Calculated properties

4H-silicon carbide, oxygen–vacancy defect pair (OC–VC), 4H polytype, charge -1, spin 1/2, on the hexagonal site of C and the quasi-cubic site of C, about Cs symmetry, nucleus: Si with 3 C at 1.89 to 1.94 Å and 1 Si at 2.30 Å, 2.3 Å from the atom with the most spin by HSE06 → net spin on the atom (in its Voronoi cell) 0.015 electrons, net s spin on the atom (in its PAW sphere) -0.003 electrons, net p spin on the atom (in its PAW sphere) -0.003 electrons, net d spin on the atom (in its PAW sphere) 0.006 electrons
diamond cubic Si (Fd-3m), S on Si's site next to a vacancy of Si, charge -1, spin 1/2, about Cs symmetry, nucleus: Si with 4 Si at 2.36 Å, 4.09 Å from the atom with the most spin, mean of 2 alike by PBEsol on HSE06 geometries (remark: not a gapped ground state in this method; sensitive to the k-mesh) → net spin on the atom (in its Voronoi cell) 0.010 electrons
monoclinic hafnium oxide (P21/c), iron in an interstitial position (Fe_i), charge +2, spin 2, about Ci symmetry, nucleus: Hf with 7 O at 2.03 to 2.24 Å, 3.79 Å from the atom with the most spin, mean of 2 alike by PBEsol on HSE06 geometries → net spin on the atom (in its Voronoi cell) 0.007 electrons
alpha-quartz SiO2 (P3221), P on Si's site next to a vacancy of Si, charge 0, spin 1/2, about C1 symmetry, nucleus: Si with 4 O at 1.61 to 1.62 Å, 3.11 Å from the atom with the most spin by DD-PBE0 on HSE06 geometries → net spin on the atom (in its Voronoi cell) 0.000 electrons
beta-silicon nitride, germanium at the nitrogen position (GeN), charge 0, spin 1/2, on the N site with 3 Si at a mean 1.73 Å, about C3h symmetry, nucleus: Si with 4 N at 1.71 to 1.74 Å, 3.98 Å from the atom with the most spin, mean of 6 alike by r2SCAN on HSE06 geometries (remark: this charge is never the stable one) → net spin on the atom (in its Voronoi cell) 0.001 electrons